*Ir(CH<sub>2</sub>CHCH<sub>2</sub>)<sub>3</sub> → *Ir(CH<sub>2</sub>CHCH<sub>2</sub>)<sub>2</sub>(CH<sub>2</sub>CCH<sub>2</sub>) + *H on CH<sub>2</sub>CHCH<sub>2</sub>*-precovered Ir(111), 3.1 CH<sub>2</sub>CHCH<sub>2</sub>* nm⁻², A = 1.61 nm²; harmonic transition-state theory on rev-vdW-DF2 (remark: this method missed its lab check on clean surfaces' barriers; any barrier to entering the layer is left out; may be too fast, as any rise to the separated fragments isn't counted); log10 of the reaction probability per collision from the gas (300 °C, if the layer doesn't block it) -2.1
reaction Ru(cymene)(chd)* → Ru(cyclo[CH2CHCHCHCHCH])(cymene)* + H* on Ru(10-15) precovered with 11.8 H per nm², 1.69 nm² cell, chd: 1,3-cyclohexadiene, cymene: p-cymene; harmonic transition-state theory on RPBE//rev-vdW-DF2 (remark: no saddle, as the path falls straight to the products; may be too fast, as any rise to the separated fragments isn't counted); log10 of the reaction probability per collision from the gas (300 °C, if the layer doesn't block it) -11.9
dissociation step *HCOOH → *HCO + *OH on I/Mo(321) with 5.4 I atoms per nm² already on the surface, A = 1.11 nm²; harmonic transition-state theory on rev-vdW-DF2 (remark: this method missed its lab check on clean surfaces' barriers; the layer rearranges into a higher form than its reference, and a lower one may exist; any barrier to entering the layer is left out); log10 of the reaction probability per collision from the gas (300 °C, if the layer doesn't block it) -3.4
(CH3)2NNH2(a) → N(CH3)2(a) + NH2(a) on fluorine-precovered rhodium (111) at 9.9 F nm⁻², slab cell with a surface area of 1.01 nm²; harmonic transition-state theory on optB88-vdW//rev-vdW-DF2 (remark: the same calculation in rev-vdW-DF2 missed its lab check on clean surfaces' barriers; the barrier may be too high, as the path starts above the reactants' lowest state; any barrier to entering the layer is left out; may be too fast, as any rise to the separated fragments isn't counted); log10 of the reaction probability per collision from the gas (300 °C, if the layer doesn't block it) 0.0